Calculated properties

intermetallic BaNdPt4 (space group #216); r2SCAN; magnetization M: 0.6 μB per atom
GaIn4As2Sb3 (space group #119), [100] axis strained by +3%, remaining dimensions unchanged; PBEsol; calculated Eg: 0.0 eV
Cs2RbTaS2Se2 (space group #35); PBEsol; V/N: 36 Å³ per atom
PbSi2Ge3 (space group #20); LAK (remark: doubtful: it includes the strain energy of another functional's geometry); heat of formation: 0.2 eV/atom
In4Ga2N3As3 (space group #156); WC; mean density of states in a window of roughly ±0.4 eV centred on EF: 0.144 states/eV per atom
Mg2Zn4Se4TeS (space group #8); PBEsol; V/N: 24 Å³ per atom
InAl4Sb2As3 (space group I-4m2); r2SCAN; electron band mass: 0.16 m0
YIr3Si2 (yttrium iridium silicide) (space group #191); PBEsol; heat of formation: -0.9 eV/atom
K3GaP2 (potassium gallium phosphide) (space group #15); LMBJ; electron band mass: 0.54 m0
NaAgO2 (space group Pmmm); PBEsol+D3(BJ); harmonic mean of the directional hole effective masses: 1.892 m0
BiAt3 (space group #148); HSE06+D3(BJ); heat of formation: -0.7 eV/atom
Hf2Zr2N3 (space group R3m), +0.8% uniaxial strain along [0001]; PBEsol; mean density of states in a window of roughly ±0.2 eV centred on EF: 0.633 states/eV per atom; elastic strain energy: 0.786 meV per atom; uniaxial normal stress (compression negative): 2.563 GPa